First-principles data

## wurtzite GaN, point defect Zn_Ga, defect charge -1, conc. 1E20 cm-3, w/o free-carrier scattering, directional avg.
HSE06 (partly with r2SCAN force constants) + T-matrix and Boltzmann transport results
remark: the same calculation in r2SCAN missed its lab check on dopants that give free carriers; the defect's scattering is probably a little low
lattice thermal conductivity at 300 K (free paths limited by boundaries to 20 nm): 19.1 W/(m K)
lattice thermal conductivity at 300 K (free paths limited by boundaries to 100 nm): 49.0 W/(m K)
lattice thermal conductivity at 300 K (free paths limited by boundaries to 1000 nm): 108 W/(m K)